First-principles data

bixbyite indium(III) oxide, substitutional C impurity at the O site neighboring a substitutional Ga impurity at the In site (CO–GaIn), charge +3, spin 1/2, on the In site with 6 O at a mean 2.19 Å, about C1 symmetry, nucleus: In with 5 O at 2.08 to 2.29 Å, 6.24 Å from the atom with the most spin
functional: PBEsol on HSE06 geometries
remark: probably depends on the cell's size
¹¹⁵In nuclear quadrupole coupling constant: 215 MHz
Voronoi spin population of the atom: 0.012 electrons